Simulation summary

At the r2SCAN meta-GGA level, a neutral Li interstitial in Sn2GeSi [P-6m2] (32-atom cell) shows a maximum host-atom displacement Δr_max of 0.066 Å.

According to r2SCAN meta-GGA, Ba2Bi [I4/mmm] has a N(E) within ~0.4 eV of E_F of 0.535 states/eV per atom.

At the MS-B86bl level, a (10-10)-oriented Ti3Nb3Ge2Si surface [P-62m] (film thickness 11.8 Å) shows a N(E) within ~0.2 eV of E_F of 0.706 states/eV per atom.

According to HSE06 hybrid DFT, a (11-20)-oriented NaGeBiTe3 surface [P3m1] (film thickness 8.6 Å) has a theoretical band-gap energy of 1.4 eV.